Simulation summary

Q: What does DFT-r2SCAN give for Mg4PdPt3 (space group R-3m)?
A: The Re εr at 633 nm wavelength is -11 and the imaginary part of the dielectric function at 633 nm is 13.

Q: What does DFT-r2SCAN give for Mg7Zr2 (space group P-31m)?
A: The absorptive part ε2 of the interband dielectric function averaged from 800 to 2500 nm is 52.

Q: What does DFT-r2SCAN give for SrZn2AsN (space group Cmcm)?
A: The a-axis hole mass mh,a is 0.080 m₀, the hole effective mass along the c axis is 0.54 m₀ and the hole effective mass along [010] is 3.0 m₀.

Q: What does DFT-r2SCAN give for Na2Cu4S3 (space group C2/m)?
A: The minimum copper–sulfur bond distance d_min is 2.25 Å and the minimum sodium–sulfur bond distance d_min is 2.78 Å.

Task: estimate the DFT-r2SCAN result for Nb3V3Pt2 (space group Pmm2).
Answer: V/N 15.8 Å3/atom

Task: estimate the DFT-r2SCAN result for LaZr4N6 (space group Cmcm).
Answer: E_f -1.88 eV per atom

Task: estimate the DFT-r2SCAN result for Rh2Ga9 (space group Pc).
Answer: Re εr at 633 nm wavelength 4.7 and imaginary part of the dielectric function at 633 nm 36

Q: What does r²SCAN+U+rVV10 give for RbLiMoCl6 (space group C2)?
A: The μ0M is 0.091 T.

Task: estimate the DFT-r2SCAN result for SrLa2Ru (space group R-3m).
Answer: E_f -0.16 eV per atom

Q: What does DFT-r2SCAN give for Nb4WMo5 (space group P4/mmm)?
A: The mean Bader basin volume V_Bader of Nb is 14.9 Å³, the mean Bader basin volume V_Bader of W is 17.1 Å³ and the mean Bader basin volume V_Bader of Mo is 17.6 Å³.

Task: estimate the DFT-r2SCAN result for Y3Cu2In9 (space group Immm).
Answer: Re εr at 633 nm wavelength -5.2 and imaginary part of the dielectric function at 633 nm 26

Task: estimate the r²SCAN+U+rVV10 result for Na2PbVBr6 (space group R3).
Answer: μ0M 0.12 T